Calculations on In4BN4As [R3m] with r2SCAN+rVV10 yield a density of states within about 0.2 eV of the Fermi energy of 0.155 states/eV per atom. With HSE06, we obtain for Ag2CoSnS4 [I-4] (ε_biax = -1% in the (001) plane) a calculated band-gap energy of 2.1 eV. Calculations on C8H4Cl2N2 [C2/c] with r2SCAN+D3(BJ) yield a frequency of the lowest Γ-point optical mode (negative values denote imaginary frequencies) of 38.29 cm^-1. Calculations on NaInAsH [P6_3mc] with LDA yield a frequency of the lowest Γ-point optical mode (negative values denote imaginary frequencies) of 43.64 cm^-1. With r²SCAN, we obtain for Ag7Au [C2/m] a density ρ of 11.42 g/cm3, a mean nearest-neighbour distance of 2.878 Å, a unit-cell parameter a of 9.646 Å, a cell parameter along the b axis of 2.878 Å, a c-axis lattice parameter of 10.12 Å and a β (conventional cell) of 99.67 °. Calculations on HgIn2PbI3Cl [P1] (Cm chemical order, 37% hetero-pairs) with r²SCAN yield an energy measured from that of the Cm ordering with an unlike-pair fraction of 42% of 7.715 meV per atom. With DD-r2SCANH, we obtain for AgAlFBr3 [P1] a calculated minimum direct band gap of 6.258 eV. With PBEsol, we obtain for Ta3WCo8 [R3m] (FM spin arrangement) an enthalpy of formation of -0.2 eV/atom. With SevenNet-l3i5 (machine-learned potential), we obtain for X2 phase YSO (ε_biax = +2% in the (001) plane) an elastic strain energy of 7.321 meV per atom and a mean in-plane normal stress in the tension-positive convention of 4.141 GPa. Calculations on Ir2Co2PdAl5 [C2/m] with PET-OMat-S (machine-learned potential) yield a Hill-averaged shear modulus G_H of 56.44 GPa, an E_VRH of 153.5 GPa, a Poisson's ratio (Voigt–Reuss–Hill average) of 0.359, a longitudinal sound velocity v_l (polycrystalline) of 5.238 km/s, a transverse wave speed c_T in a polycrystalline solid of 2.453 km/s and a Debye temperature from elastic constants of 348.2 K. With WC, we obtain for TiFe2Zn [P4/mmm] (remark: doubtful) a net magnetic moment μ of 0.7 μB/atom. Calculations on CaMnO2 [P4/mmm] (↑↓↑↓ spin order) with PBEsol yield a mean nearest-neighbour distance of 2.048 Å.